{"compound": "N3TiVW", "space_group": "Amm2", "system": "(010) surface plane, d_slab = 4.3 Å", "method": "PBE", "average nearest-neighbor distance ⟨dNN⟩ [Å]": 2.018, "distance between the top and bottom atomic planes of the slab [Å]": 2.710, "shortest nearest-neighbor distance [Å]": 1.922}